monoclinic Ga2In2Te3Se3 [Cm, no. 8], at the lattice parameters of In2Ga2Te3S3 | rev-vdW-DF2 (remark: doubtful: the gap is so narrow that the bands may be inverted) | orientationally averaged effective hole mass (harmonic average) 0.385 m_e